Computed values

Within r2SCAN, the zirconium niobium cobalt hydride ZrNbCo₂H₆ [No. 38] is found to have a total magnetic moment per atom of 0.0 μB/atom.

the copper nickel fluoride CuNiF₄ [No. 113] was studied in r2SCAN, where its total magnetic moment per atom equals 0.0 μB/atom.

Within r2SCAN, Na2Fe5O9 [P-3m1] is found to have a total magnetic moment per atom of 0.0 μB/atom.

Within PBE, the holmium sulfide HoS [No. 225] (remark: 4f moments left out) is found to have a total magnetic moment per atom of 0.0 μB/atom.

Heusler ScNi₂In was studied in r2SCAN, where its total magnetic moment per atom equals 0.0 μB/atom.

the cesium zinc oxide Cs₄ZnO₃ [No. 15] was studied in PBE, where its total magnetic moment per atom equals 0.0 μB/atom.

ZnHf(BO₃)₂ [No. 148] was studied in PBE, where its total magnetic moment per atom equals 0.0 μB/atom.

ScVNiAl intermetallic [No. 216] was studied in r2SCAN, where its total magnetic moment per atom equals 0.8 μB/atom.

the lead beryllium oxide PbBeO₃ [No. 12] was studied in r2SCAN, where its total magnetic moment per atom equals 0.0 μB/atom.

the yttrium antimonide YSb [No. 166] was studied in r²SCAN+rVV10, where its total magnetic moment per atom equals 0.0 μB/atom.

Co₂(BO₃)(CO₃) [No. 2] was studied in r2SCAN, where its total magnetic moment per atom equals 0.0 μB/atom.

Within r2SCAN, the barium gallium silicide Ba₃Ga₄Si₂ [No. 189] is found to have a total magnetic moment per atom of 0.0 μB/atom.

Within r²SCAN+rVV10, InGe3Te [P-3m1] is found to have a total magnetic moment per atom of 0.0 μB/atom.

Within r2SCAN, PdCuSn intermetallic [No. 216] is found to have a total magnetic moment per atom of 0.0 μB/atom.

Within r²SCAN+U+rVV10, the iron fluoride FeF₂ [No. 164] is found to have a total magnetic moment per atom of 0.7 μB/atom. Experimentally, FeF2 (amorphous) has a saturation moment per atom of 1.3 μB (film, approximate; saturated at high field, below 21 K, magnetization).

Ca₂MgAg intermetallic [No. 225] was studied in r2SCAN, where its total magnetic moment per atom equals 0.0 μB/atom.